Computed values

* SiH2Cl2 on the GaAs(100)-(2×2):As-S dimer surface, coverage 0.78 per nm², intact: r2SCAN+rVV10 shortest nonbonded Cl···As distance between adsorbate Cl and surface As 3.64 Å, maximum change in Si–Cl bond length upon adsorption 0.012 Å, maximum change in Si–H bond length upon adsorption -0.004 Å